Computed values

LAK run on NbSnS4 in P-3m1 (remark: doubtful: it includes the strain energy of another functional's geometry) finished: heat of formation = -0.77 eV/atom
MACE-MPA-0 (machine-learned potential) run on ZnTe in F-43m finished: heat of formation = -0.50 eV/atom [expt.: formation enthalpy = -120 kJ/mol (cubic)]
GGA-PBEsol run on In5Al2As5Sb2 in R3m finished: heat of formation = -0.18 eV/atom
GGA-PBE run on Cd2Hg3SeTe4 in Imm2, #44 finished: heat of formation = -0.29 eV/atom
PBE+D4 run on BiSb3Se2S4 in Cm, #8 finished: heat of formation = -0.36 eV/atom
r²SCAN run on Ca2OsH6 in Fm-3m, #225 (remark: doubtful: it includes the strain energy of another functional's geometry) finished: heat of formation = -0.70 eV/atom
GGA-PBEsol run on Sr2HfZrO6 in P4/mcc finished: heat of formation = -3.46 eV/atom
GGA-PBEsol run on SrCaCd4Sb4 in P-3m1, #164 finished: heat of formation = -0.48 eV/atom